Computed values

crystal, case, functional, remark, highest recoil energy among the slab's chlorine atoms [eV]
dimerized Si₀.₅Ge₀.₅(100) (2×1) with one Cl adsorbed on every dimer atom, "one impact of a neutral 25 eV Ne atom, incident along the surface normal, aim point 0.1 Å from the topmost Si, trajectory 0.64 Å from Cl (1.9 Å above the top) and 0.10 Å from a top Si, T = 0 K", r2SCAN molecular dynamics, "one trajectory, not a mean", 12.86